Calculated properties

1. gaseous SiCl2(NMe2)2, name: dichlorobis(dimethylamino)silane: binary-encounter-Bethe (BEB) theory on Hartree-Fock orbitals with an ωB97M-V threshold (remark: this method missed its lab check) peak total electron-impact ionization cross section 23.9 Å²
2. gaseous Ge(OMe)2, name: dimethoxogermanium: binary-encounter-Bethe (BEB) theory on G0W0 levels//ωB97X-D3(BJ) (remark: this method missed its lab check) peak total electron-impact ionization cross section 13.1 Å²
3. gaseous NbF3, name: niobium trifluoride: binary-encounter-Bethe (BEB) theory on G0W0 levels//ωB97X-D3(BJ) (remark: not checked against measurements; a ground state's spin is unsure) peak total electron-impact ionization cross section 8.23 Å², electron energy at the peak of the ionization cross section 102 eV
4. gaseous Pd(OH)2, name: dihydroxopalladium: binary-encounter-Bethe (BEB) theory on G0W0 levels//ωB97X-D3(BJ) (remark: not checked against measurements) peak total electron-impact ionization cross section 10.3 Å², electron energy at the peak of the ionization cross section 88 eV
5. gaseous BBr2I, name: dibromoiodoborane: binary-encounter-Bethe (BEB) theory on Hartree-Fock orbitals with an ωB97M-V threshold (remark: this method missed its lab check) peak total electron-impact ionization cross section 14.2 Å²
6. gaseous SnH(OMe)3, name: hydridotrimethoxotin: binary-encounter-Bethe (BEB) theory on G0W0 levels//ωB97X-D3(BJ) (remark: this method missed its lab check) peak total electron-impact ionization cross section 18.4 Å²
7. gaseous LuI3, name: lutetium triiodide: binary-encounter-Bethe (BEB) theory on G0W0 levels//ωB97X-D3(BJ) (remark: not checked against measurements) peak total electron-impact ionization cross section 20.5 Å², electron energy at the peak of the ionization cross section 56 eV
8. gaseous AlMe(vinyl), name: methyl(vinyl)aluminium: binary-encounter-Bethe (BEB) theory on G0W0 levels//ωB97X-D3(BJ) (remark: this method missed its lab check) peak total electron-impact ionization cross section 12.3 Å²
9. gaseous TaCl4(acac), name: (acetylacetonato)tetrachlorotantalum: binary-encounter-Bethe (BEB) theory on G0W0 levels//ωB97X-D3(BJ) (remark: not checked against measurements) peak total electron-impact ionization cross section 33.5 Å², electron energy at the peak of the ionization cross section 74 eV
10. gaseous MgH, name: magnesium monohydride: binary-encounter-Bethe (BEB) theory on G0W0 levels//ωB97X-D3(BJ) (remark: this method missed its lab check) peak total electron-impact ionization cross section 4.77 Å²
11. gaseous PtF2, name: platinum difluoride: binary-encounter-Bethe (BEB) theory on G0W0 levels//ωB97X-D3(BJ) (remark: not checked against measurements) peak total electron-impact ionization cross section 7.94 Å², electron energy at the peak of the ionization cross section 98 eV
12. gaseous ZnMe(hfac), name: (hexafluoroacetylacetonato)(methyl)zinc: binary-encounter-Bethe (BEB) theory on Hartree-Fock orbitals with an ωB97M-V threshold (remark: this method missed its lab check) peak total electron-impact ionization cross section 19.9 Å²
13. gaseous HOCH2CH2OH, name: ethylene glycol: binary-encounter-Bethe (BEB) theory on G0W0 levels//ωB97X-D3(BJ) (remark: this method missed its lab check) peak total electron-impact ionization cross section 9.43 Å²
14. gaseous TaCl2, name: tantalum dichloride: binary-encounter-Bethe (BEB) theory on G0W0 levels//ωB97X-D3(BJ) (remark: not checked against measurements; a ground state's spin is unsure) peak total electron-impact ionization cross section 12.5 Å², electron energy at the peak of the ionization cross section 64 eV
15. gaseous GeCl(NMe2)2, name: chlorobis(dimethylamido)germanium: binary-encounter-Bethe (BEB) theory on G0W0 levels//ωB97X-D3(BJ) (remark: this method missed its lab check) peak total electron-impact ionization cross section 24.4 Å²
16. gaseous Si(NMe2)3(OH), name: tris(dimethylamino)(hydroxy)silane: binary-encounter-Bethe (BEB) theory on Hartree-Fock orbitals with an ωB97M-V threshold (remark: this method missed its lab check) peak total electron-impact ionization cross section 27.2 Å²
17. gaseous InMe2(iPr), name: isopropyldimethylindium: binary-encounter-Bethe (BEB) theory on G0W0 levels//ωB97X-D3(BJ) (remark: this method missed its lab check) peak total electron-impact ionization cross section 20.7 Å²
18. gaseous Ge(hmds), name: (bis(trimethylsilyl)amido)germanium: binary-encounter-Bethe (BEB) theory on G0W0 levels//ωB97X-D3(BJ) (remark: this method missed its lab check) peak total electron-impact ionization cross section 32.8 Å²
19. gaseous ScMe2(OH), name: hydroxodimethylscandium: binary-encounter-Bethe (BEB) theory on G0W0 levels//ωB97X-D3(BJ) (remark: not checked against measurements) peak total electron-impact ionization cross section 13.3 Å², electron energy at the peak of the ionization cross section 72 eV
20. gaseous TaCl2(NMe2), name: dichloro(dimethylamido)tantalum: binary-encounter-Bethe (BEB) theory on G0W0 levels//ωB97X-D3(BJ) (remark: not checked against measurements; a ground state's spin is unsure; spin-contaminated) peak total electron-impact ionization cross section 21.0 Å², electron energy at the peak of the ionization cross section 68 eV
21. gaseous AlMe3(thf), name: trimethyl(tetrahydrofuran)aluminium: binary-encounter-Bethe (BEB) theory on G0W0 levels//ωB97X-D3(BJ) (remark: this method missed its lab check) peak total electron-impact ionization cross section 25.9 Å²
22. gaseous Te(tBu)F, name: (tert-butyl)fluorotellurium: binary-encounter-Bethe (BEB) theory on Hartree-Fock orbitals with an ωB97M-V threshold (remark: this method missed its lab check) peak total electron-impact ionization cross section 15.8 Å²
23. gaseous Te(OH)(OtBu), name: (tert-butoxo)(hydroxo)tellurium: binary-encounter-Bethe (BEB) theory on G0W0 levels//ωB97X-D3(BJ) (remark: this method missed its lab check) peak total electron-impact ionization cross section 20.5 Å²
24. gaseous CoH(CO), name: carbonylhydridocobalt: binary-encounter-Bethe (BEB) theory on G0W0 levels//ωB97X-D3(BJ) (remark: not checked against measurements) peak total electron-impact ionization cross section 7.72 Å², electron energy at the peak of the ionization cross section 94 eV